compound	symmetry	theory	heat of formation [eV/atom]	experiment
wurtzite MgTe	-	OFR2	-0.93	formation enthalpy -209.2 kJ/mol (wurtzite, 298 K)
K2Ca(CO3)2	R-3m	r2SCAN+rVV10	-2.22	-
trigonal CaI2	P-3m1, trigonal	r2SCAN+D4	-1.87	formation enthalpy -533 kJ/mol, or -1.84 eV/atom (298 K)
hexagonal Mo5Ge3	P6_3/mcm, hexagonal	vdW-DF-cx	-0.05	-
VOCl	Pmmn	revPBE+D3	-1.71	formation enthalpy -607 kJ/mol (298.15 K)
orthorhombic LaNi	Cmcm, orthorhombic	DFT-PBE	-0.32	formation enthalpy -49.6 kJ/mol, or -0.257 eV/atom (CrB type)
VAu2	Cmcm	MS2	-0.20	-
tetragonal Ba4Ga4SnSe12	P-42_1c, tetragonal	B3LYP	-1.37	-
orthorhombic Cs2Hg3S4	Ibam, orthorhombic	DFT-PBEsol	-0.62	-
mullite-type BiMn2O5	-	DFT-r2SCAN	-1.88	-
alpha-La2S3	-	SCAN	-2.53	formation enthalpy -1287 kJ/mol (orthorhombic)
erlichmanite (OsS2)	-	HSEsol	-0.64	formation enthalpy -145 kJ/mol (cubic, 298 K)